When boron incorporated on the arsenic sublattice in ordered AlSb₀.₅As₀.₅ in P4̄m2, tetragonal (ordered alloy) is calculated with r2SCAN+rVV10, the dNN(B–Al) at q = -1 is 2.14 angstrom and the Δr(B) from the lattice site, q = -1 is 0.06 angstrom.